Task: estimate the r²SCAN result for B19 WIr (+1.6% biaxial strain parallel to (001), zero out-of-plane strain).
Answer: density of states within about 0.2 eV of the Fermi level 0.600 states/eV per atom, mean Fermi velocity 5.900 10⁵ m/s, energy relative to the unstrained cell 19.93 meV/atom and mean in-plane stress, positive in tension 13.03 GPa

Task: estimate the r²SCAN result for CaPdAg4 (space group F-43m) (biaxial ε∥ = -1%, (111) plane).
Answer: density of states within about 0.2 eV of the Fermi level 0.259 states/eV per atom, energy relative to the unstrained cell 1.764 meV/atom and mean in-plane stress, positive in tension -1.514 GPa

Q: What does vdW-DF3-opt1 give for La4AlGa3 (space group Cm) (biaxial ε∥ = +1%, (001) plane)?
A: The density of states within about 0.2 eV of the Fermi level is 1.096 states/eV per atom.

Task: estimate the GGA-PBEsol result for BaCa2Mg (space group Fm-3m).
Answer: density of states within about 0.2 eV of the Fermi level 0.770 states/eV per atom, shear modulus (Hill average) 12.22 GPa, Young's modulus (Hill average) 29.73 GPa, elastic constant C11 26.58 GPa, elastic constant C12 12.99 GPa and elastic constant C44 18.08 GPa

Q: What does GGA-PBEsol give for Nb2Pd (space group Fmmm)?
A: The density of states within about 0.2 eV of the Fermi level is 0.705 states/eV per atom and the mean Fermi velocity is 5.087 10⁵ m/s.

Task: estimate the SCAN result for Ti2SiPTe2 (space group P-4m2) (in the Hf2SiPTe2 lattice).
Answer: density of states within about 0.2 eV of the Fermi level 0.315 states/eV per atom

Task: estimate the rev-vdW-DF2 result for Hf5In (space group P4/mmm) (in the Nb5In lattice).
Answer: density of states within about 0.2 eV of the Fermi level 1.225 states/eV per atom

Q: What does r²SCAN give for BaEu4Y (space group P4/mmm) (on the lattice of BaEu4Ca) (remark: doubtful)?
A: The density of states within about 0.2 eV of the Fermi level is 1.426 states/eV per atom.

Q: What does LDA give for SrMg2CuGa (space group I4mm) (in the SrMg2AuGa lattice)?
A: The density of states within about 0.2 eV of the Fermi level is 0.684 states/eV per atom.

Task: estimate the PBEsol+SOC result for trigonal BaSi2 (pressurized to 0.5 GPa).
Answer: density of states within about 0.2 eV of the Fermi level 0.334 states/eV per atom and mean Fermi velocity 5.543 10⁵ m/s

Task: estimate the HSE12s result for Pt3ZnGa2 (space group P4/mmm).
Answer: density of states within about 0.2 eV of the Fermi level 0.228 states/eV per atom

Task: estimate the GGA-PBEsol result for NdNi4Ag (space group F-43m) (remark: doubtful).
Answer: density of states within about 0.2 eV of the Fermi level 1.810 states/eV per atom, spin polarisation near the Fermi level 69.57 % and largest spin moment on one atom 2.963 μB

Q: What does OFR2 give for MgNiP (space group P4/nmm)?
A: The density of states within about 0.2 eV of the Fermi level is 0.519 states/eV per atom.

Task: estimate the r²SCAN result for α-MoB (biaxial ε∥ = +0.8%, (100) plane).
Answer: density of states within about 0.2 eV of the Fermi level 0.325 states/eV per atom, energy relative to the unstrained cell 2.619 meV/atom and mean in-plane stress, positive in tension 5.042 GPa

Task: estimate the LDA result for Al3InSe4 (space group Pm-3m) (-0.8% uniaxial deformation along [110]) (remark: doubtful).
Answer: density of states within about 0.2 eV of the Fermi level 0.494 states/eV per atom

Task: estimate the LDA result for BaMgAg (space group P-6m2).
Answer: density of states within about 0.2 eV of the Fermi level 0.661 states/eV per atom and mean Fermi velocity 5.240 10⁵ m/s

Task: estimate the r2SCAN+SOC result for CrZrCN (space group R3m) (remark: not the ground state).
Answer: density of states within about 0.2 eV of the Fermi level 0.262 states/eV per atom, largest spin moment on one atom 2.769 μB and largest orbital moment on one atom, in size 0.017 μB

Task: estimate the HLE17 result for Ta2Mn2Ir3Rh (space group Fmmm).
Answer: density of states within about 0.2 eV of the Fermi level 0.570 states/eV per atom, spin polarisation near the Fermi level -75.97 % and largest spin moment on one atom 3.980 μB

Task: estimate the GGA-PBEsol result for C15 NbCr2 (space group Fd-3m) (+1.6% [001] uniaxial strain, lateral dimensions fixed).
Answer: density of states within about 0.2 eV of the Fermi level 1.169 states/eV per atom, energy relative to the unstrained cell 3.458 meV/atom and uniaxial stress, positive in tension 5.085 GPa

Task: estimate the r2SCAN+SOC result for Lu2ZrN3 (space group P-3m1) (in the Y2ZrN3 lattice).
Answer: density of states within about 0.2 eV of the Fermi level 0.176 states/eV per atom

Task: estimate the SCAN result for Pd2AuInSn (space group P3m1).
Answer: density of states within about 0.2 eV of the Fermi level 0.393 states/eV per atom

Q: What does SCAN+rVV10 give for Ti2WSi6 (space group C222)?
A: The density of states within about 0.2 eV of the Fermi level is 0.263 states/eV per atom.

Task: estimate the GGA-PBEsol result for BaZnGe (space group P63/mmc) (biaxial ε∥ = +2.4%, (0001) plane).
Answer: density of states within about 0.2 eV of the Fermi level 0.213 states/eV per atom, energy relative to the unstrained cell 8.518 meV/atom and mean in-plane stress, positive in tension 2.092 GPa

Q: What does rVV10 give for HfNbSe4 (space group P2/m)?
A: The density of states within about 0.2 eV of the Fermi level is 0.474 states/eV per atom, the shear modulus (Hill average) is 25.90 GPa, the Young's modulus (Hill average) is 63.78 GPa and the Poisson's ratio (Hill average) is 0.231.